compound  system  method  remark  Ir 4f7/2 BE (vs. EF, one-point calibration to experiment) [eV]  Ir 4f7/2 core-level shift with respect to the substrate line [eV]
0.25 ML O(fcc)/Ir(111)-(2×2)  surface Ir atom (bonded to 9 Ir, and to N of the adsorbate; 1.1 Å below the adsorbate-free surface's top heavy atom) beside intact adsorbed NF3, surface coverage 0.98 nm⁻²  RPBE ΔSCF on r²SCAN+rVV10 geometries  its lab check passed, but had no case like this; at best metastable, as a reacted form is lower  60.55  -0.26